DFT results

Ir3Si (P4/mbm), no spin / r²SCAN / V/N 13.7 Å³ per atom
ZnAl6As4Se4 (P-421m) / HSE06 / computed minimum direct energy gap 2.36 eV
Pt4Zn5 (I4/mmm) / r²SCAN / D_calc 14.04 g/cm3 / signed distance to the hull of all other phases (positive above) 202 meV atom⁻¹ / E_coh per atom 3.73 eV/atom / N(E_F) 0.41 per eV per atom
CdZr3Se3S4 (R-3) / HSE06 / computed minimum direct energy gap 1.86 eV
Al2V4O9 (P321) / r²SCAN / D_calc 4.70 g/cm3 / signed distance to the hull of all other phases (positive above) 18 meV atom⁻¹ / E_coh per atom 6.27 eV/atom
CsNaSn2O3 (R32) / HSE06 with spin-orbit coupling / computed electronic band gap 2.32 eV
ScNi2P2 (I4/mmm) / r²SCAN / E_form -1.01 eV/atom
HeY8N8 (F-43m), spin-restricted / r²SCAN / V/N 14.1 Å³ per atom
SrTaO3 (I4/mcm) / r²SCAN / E_form -3.12 eV/atom
Ba7Cu8PtSi16O48 (P1) / HSE06 (remark: the magnetic order is undecided) / magnetic moment per atom 0.00 μB per atom
YSb3Se6 (P21/m) / HSE06 / computed electronic band gap 1.01 eV
Y3BiO6 (Ia-3) / r²SCAN / electronic dielectric permittivity ε_el (r2SCAN meta-GGA) 4.35
Mn3O2(TeO3)2 (C2/m) / r2SCAN+U+rVV10 / layer exfoliation energy 36.4 meV/Å^2 / exfoliation energy excluding the vdW contribution 19.2 meV/Å^2
LiGdCl4 (I41/a) / r²SCAN (remark: the magnetic order is undecided) / magnetic moment per atom 1.17 μB per atom
Ba3Y2Ag2O5Te2 (Cmc21) / r2SCAN, of the electrons alone, at long wavelengths / Δn 0.083 / refraction index 2.359
CaLa5Si12ON21 (Cm) / an estimate of Ce³⁺'s light (r2SCAN+U ΔSCF and a learned potential's force constants) / estimated Ce³⁺ Stokes shift 0.41 eV / est. emission FWHM per band (Ce³⁺ doublet, 300 K) 273 meV